{"formula": "CH2C* + O* → CHC* + OH* step on the (110) surface of Mo", "xc": "rev-vdW-DF2", "remark": "not checked against measurements", "energy of reaction with all species adsorbed separately [eV]": 0.17}
{"formula": "the reaction MoCp2* → Mo(Cp)* + (Cp)* on Mo/N-terminated β-Mo2N(001)", "xc": "rev-vdW-DF2", "remark": "this method puts whole depositions too far uphill", "energy of reaction with all species adsorbed separately [eV]": 0.05}
{"formula": "Ru(CH2CHCHCH2)(CO)3* + O* → Ru(CH2CHCHCH)(CO)3* + OH* step on the (0001) surface of Ru", "xc": "RPBE//rev-vdW-DF2", "remark": "this method puts whole depositions too far uphill", "energy of reaction with all species adsorbed separately [eV]": 0.39}
{"formula": "amorphous HfO2 film surface with an areal OH density of 6.7/nm²", "case": "reaction SiMe3Cl → SiMe3* + Cl* (SiMe3Cl = chlorotrimethylsilane), lateral cell area: 1.19 nm²", "xc": "rev-vdW-DF2//r2SCAN+rVV10", "remark": "not checked against measurements; one patch of a glass that a learned potential made", "reaction energy from the separated reactants to the adsorbed products, with the surface annealed [eV]": -1.31}
{"formula": "bare bixbyite In2O3(111)", "case": "reaction HfCl4 → HfCl3* + Cl* (dissociative adsorption), 1.78 nm² slab cell", "xc": "HSE06-D3(BJ)//r2SCAN+rVV10", "remark": "not checked against measurements", "reaction energy ΔE, separated reactants → product, at the most favorable site found [eV]": -3.78}
{"formula": "amorphous SiO2 film surface with an areal OH density of 4.1/nm²", "case": "reaction [C4H10O2Si]H* + MoCl5 → [C4H10O2Si]MoCl4* + HCl at a full inhibitor layer of butyltrihydroxysilane (bound by Si(nBu)(OH)3 + H* → SiC4H11O2* + H2O; 2.8 per nm²), lateral cell area: 1.45 nm²", "xc": "HSE06-D3(BJ)//r2SCAN+rVV10", "remark": "not checked against measurements; one patch of a glass that a learned potential made; the slab has a lower form", "final-state energy with products adsorbed, relative to reactants at infinite separation [eV]": -0.66}
{"formula": "NiSi(010) (bare, space group Pnma, shortest axis b)", "case": "reaction SiMe3(NMe2) → SiMe3* + NMe2* (SiMe3(NMe2) = (dimethylamino)trimethylsilane), lateral cell area: 1.13 nm²", "xc": "r2SCAN+rVV10", "remark": "not checked against measurements; the slab has a lower form", "final-state energy with products adsorbed, relative to reactants at infinite separation [eV]": -1.54}
{"formula": "Si(100)-(2×1), with one H on each dimer atom", "case": "etch step (*Si)2SiCl2 + HCl(g) → (*Si)SiCl3 + *SiH (HCl breaking the Si-Si back bond; once the site has reacted with 1 HCl), 1.18 nm² cell", "xc": "RPBE//r2SCAN+rVV10", "remark": "not checked against measurements; other bonds change too", "reaction energy from the separated reactants to the product [eV]": 1.25}